Computed values

Calculations on Ge adatom on adsorbate-free, siloxane-terminated α-quartz SiO2(0001), single-adatom limit with transition-state theory on r²SCAN+rVV10 (remark: this method missed its lab check on barriers; the search for paths was incomplete; a saddle lies slightly off the traced path; the prefactor is assumed, and may be tenfold off) yield a hopping rate per path in the second easiest direction at 25 °C of 1.6e+09 s⁻¹, a hopping rate per path in the second easiest direction at 100 °C of 7.1e+09 s⁻¹, a hopping rate per path in the second easiest direction at 250 °C of 3.9e+10 s⁻¹ and a hopping rate per path in the second easiest direction at 400 °C of 9.9e+10 s⁻¹. Calculations on a single adsorbed bismuth atom on the uncovered (100) facet of c-TaN in its distorted geometry with transition-state theory on rev-vdW-DF2 (remark: the same calculation in r2SCAN+rVV10 missed its lab check on barriers; a soft, vacancy-free slab, unlike the real crystal) yield a hopping rate per path in the second easiest direction at 25 °C of 6800 s⁻¹, a hopping rate per path in the second easiest direction at 100 °C of 290000 s⁻¹, a hopping rate per path in the second easiest direction at 250 °C of 2.1e+07 s⁻¹ and a hopping rate per path in the second easiest direction at 400 °C of 2.3e+08 s⁻¹. With transition-state theory on r²SCAN+rVV10 with PBEsol's prefactor, we obtain for an isolated Hf adatom on Rh(110) (remark: this method missed its lab check on barriers; the adatom is metastable, as it's lower once it enters or rearranges the surface; the slab's magnetism may be an artefact) a hopping rate per path in the second easiest direction at 25 °C of 5.3e-19 s⁻¹, a hopping rate per path in the second easiest direction at 100 °C of 6.7e-13 s⁻¹, a hopping rate per path in the second easiest direction at 250 °C of 6e-06 s⁻¹ and a hopping rate per path in the second easiest direction at 400 °C of 0.043 s⁻¹. With transition-state theory on RPBE with r²SCAN+rVV10's prefactor, we obtain for Bi_1 on clean NiAl(110) (remark: the same calculation in r2SCAN+rVV10 missed its lab check on barriers) a hopping rate per path in the second easiest direction at 25 °C of 11000 s⁻¹, a hopping rate per path in the second easiest direction at 100 °C of 460000 s⁻¹, a hopping rate per path in the second easiest direction at 250 °C of 3.2e+07 s⁻¹ and a hopping rate per path in the second easiest direction at 400 °C of 3.3e+08 s⁻¹. Calculations on an isolated Ir adatom on Al(110) with transition-state theory on PBEsol (remark: the same calculation in r2SCAN+rVV10 missed its lab check on barriers; the adatom is metastable, as it's lower once it enters or rearranges the surface; the prefactor is assumed, and may be tenfold off) yield a hopping rate per path in the second easiest direction at 25 °C of 1.1e-23 s⁻¹, a hopping rate per path in the second easiest direction at 100 °C of 2.2e-16 s⁻¹, a hopping rate per path in the second easiest direction at 250 °C of 4.7e-08 s⁻¹ and a hopping rate per path in the second easiest direction at 400 °C of 0.0021 s⁻¹. With transition-state theory on PBEsol, we obtain for an isolated Mg adatom on W(211) (remark: the same calculation in r2SCAN+rVV10 missed its lab check on barriers) a hopping rate per path in the second easiest direction at 25 °C of 7.8e-07 s⁻¹, a hopping rate per path in the second easiest direction at 100 °C of 0.0050 s⁻¹, a hopping rate per path in the second easiest direction at 250 °C of 110 s⁻¹ and a hopping rate per path in the second easiest direction at 400 °C of 28000 s⁻¹. With transition-state theory on r²SCAN+rVV10, we obtain for an isolated Re adatom on Cu(110) (remark: this method missed its lab check on barriers; the adatom is metastable, as it's lower once it enters or rearranges the surface; functionals disagree on its spin) a hopping rate per path in the second easiest direction at 25 °C of 3e-15 s⁻¹, a hopping rate per path in the second easiest direction at 100 °C of 8.2e-10 s⁻¹, a hopping rate per path in the second easiest direction at 250 °C of 0.0013 s⁻¹ and a hopping rate per path in the second easiest direction at 400 °C of 3.5 s⁻¹. With transition-state theory on r²SCAN+rVV10 with PBEsol's prefactor, we obtain for a single Sb adatom on Ru(10-10) (remark: this method missed its lab check on barriers; the slab's magnetism may be an artefact) a hopping rate per path in the second easiest direction at 25 °C of 3e-09 s⁻¹, a hopping rate per path in the second easiest direction at 100 °C of 4.6e-05 s⁻¹, a hopping rate per path in the second easiest direction at 250 °C of 2.7 s⁻¹ and a hopping rate per path in the second easiest direction at 400 °C of 1200 s⁻¹. Calculations on Mn_1 on clean GaAs(110) with transition-state theory on PBEsol with r²SCAN+rVV10's prefactor (remark: the same calculation in r2SCAN+rVV10 missed its lab check on barriers) yield a hopping rate per path in the second easiest direction at 25 °C of 2.7e-08 s⁻¹, a hopping rate per path in the second easiest direction at 100 °C of 0.00029 s⁻¹, a hopping rate per path in the second easiest direction at 250 °C of 11 s⁻¹ and a hopping rate per path in the second easiest direction at 400 °C of 4000 s⁻¹. Calculations on an isolated W adatom on Ag(110) with transition-state theory on RPBE with r²SCAN+rVV10's prefactor (remark: the same calculation in r2SCAN+rVV10 missed its lab check on barriers; the adatom is metastable, as it's lower once it enters or rearranges the surface) yield a hopping rate per path in the second easiest direction at 25 °C of 9.6e-08 s⁻¹, a hopping rate per path in the second easiest direction at 100 °C of 0.00076 s⁻¹, a hopping rate per path in the second easiest direction at 250 °C of 21 s⁻¹ and a hopping rate per path in the second easiest direction at 400 °C of 6200 s⁻¹. Calculations on an isolated H adatom on Mo(211) with transition-state theory on RPBE with r²SCAN+rVV10's prefactor (remark: the same calculation in r2SCAN+rVV10 missed its lab check on barriers) yield a hopping rate per path in the second easiest direction at 25 °C of 230000 s⁻¹, a hopping rate per path in the second easiest direction at 100 °C of 8.1e+06 s⁻¹, a hopping rate per path in the second easiest direction at 250 °C of 4.8e+08 s⁻¹ and a hopping rate per path in the second easiest direction at 400 °C of 4.7e+09 s⁻¹.